First-principles data

Crystal	Symmetry	System	Method	Remark	Result	observed
LaYSc2O6	R3	-	MACE-MPA-0 (machine-learned potential)	-	average volume per atom 14.8 A^3/atom	-
MgSiS3	-	sheet	DFT (r2SCAN)	doubtful	WF 4.87 eV	-
Ca₄PdO₆	R3̄c	-	DFT (r2SCAN)	-	average volume per atom 12.7 A^3/atom	-
Pb3C2Ge	P3m1	-	DFT-LDA	doubtful: it includes the strain energy of another functional's geometry	E_form 1.24 eV per atom	-
HfTiVN₃	P3̄m1	P3̄m1 chemical order, 0% hetero-pairs	DFT (PBE)	-	calculated VBM–CBM gap 0.00 eV	-
NaGaSSe	-	isolated sheet	DFT (PBEsol)	-	near-Fermi-level density of states (DOS, window half-width ≈ 0.2 eV) 1.432 states/eV per atom	-
NdOCl	Cmme	-	DFT (r2SCAN)	-	magnetic moment per atom 0.00 μB/atom	-
KBr	Fm-3m	on the lattice of KI	GW (G0W0 from PBE)	-	calculated VBM–CBM gap 6.51 eV	unstrained KBr (rock salt, Fm-3m): band gap = 7.4 eV (mostly low-temperature values)